Simulation summary

At the TPSS level, Hf4CN3 in Cmmm shows a mean density of states in a window of roughly ±0.2 eV centred on EF of 0.251 states/eV per atom.
At the HISS level, Sr2Au3Ge (strontium gold germanide) in #166 shows a mean density of states in a window of roughly ±0.2 eV centred on EF of 0.346 states/eV per atom.
At the DFT (PBEsol) level, Al5Ga intermetallic in #65 shows a mean density of states in a window of roughly ±0.2 eV centred on EF of 0.415 states/eV per atom.
At the r2SCAN+D3(BJ) level, Si7C in P-4m2 (at 5 GPa) shows a mean density of states in a window of roughly ±0.2 eV centred on EF of 0.031 states/eV per atom.
According to HSE12s, Nb3B4 (niobium boride) in #71 has a mean density of states in a window of roughly ±0.2 eV centred on EF of 0.240 states/eV per atom.
According to MS-B86bl, Ru4PdSi5 (ruthenium palladium silicide) in #123 has a mean density of states in a window of roughly ±0.2 eV centred on EF of 0.185 states/eV per atom.
According to DFT (LDA), CuAl3 intermetallic in #129 has a mean density of states in a window of roughly ±0.2 eV centred on EF of 0.328 states/eV per atom.
According to HISS, Mn2Ge (manganese germanide) in #194 (+1.5% shear strain between [0001] and [11-20]) has a mean density of states in a window of roughly ±0.2 eV centred on EF of 0.458 states/eV per atom, a spin polarization P close to the Fermi level of -38.98 % and a largest local spin magnetic moment μ_spin of 4.504 Bohr magnetons.
According to vdW-DF3-opt1, BaNi2P2 (barium nickel phosphide) in #139 (+2.4% biaxial strain in the (001) plane) has a mean density of states in a window of roughly ±0.2 eV centred on EF of 0.709 states/eV per atom, a total energy per atom referenced to zero strain of 6.473 meV atom⁻¹ and a direction-averaged in-plane stress σip (positive for tension) of 2.582 GPa.
At the DFT (LDA) level, MgSe2 (magnesium selenide) in #166 (+1.2% biaxial strain in the (0001) plane) shows a mean density of states in a window of roughly ±0.2 eV centred on EF of 0.138 states/eV per atom, a total energy per atom referenced to zero strain of 1.948 meV atom⁻¹ and a direction-averaged in-plane stress σip (positive for tension) of 1.053 GPa.
At the HSE12s level, Pd8TeS in P-4 shows a mean density of states in a window of roughly ±0.2 eV centred on EF of 0.337 states/eV per atom.
According to DFT (LDA), ordered PbGe0.5Si3.5 in #160 has a mean density of states in a window of roughly ±0.2 eV centred on EF of 0.112 states/eV per atom.
According to EV93, PbAgBi intermetallic in #186 has a mean density of states in a window of roughly ±0.2 eV centred on EF of 0.285 states/eV per atom.
According to rev-vdW-DF2, HfGeS2 in R-3m (on the lattice of HfSnS2) has a mean density of states in a window of roughly ±0.2 eV centred on EF of 0.466 states/eV per atom and a Fermi-surface average of vF of 6.180 10⁵ m/s.
According to DFT (PBEsol), Al1 Bi2 Ga2 P1 in #119 has a mean density of states in a window of roughly ±0.2 eV centred on EF of 0.062 states/eV per atom.
According to HISS, Zr2MgIn in Pmmm has a mean density of states in a window of roughly ±0.2 eV centred on EF of 0.537 states/eV per atom, a Fermi-surface average of vF of 4.385 10⁵ m/s, a modulus of rigidity (Hill average) of 46.63 GPa, a polycrystalline Young's modulus (Hill) of 119.1 GPa, a ν (Hill average) of 0.277 and a longitudinal wave speed cL in a polycrystal of 4.974 km/s.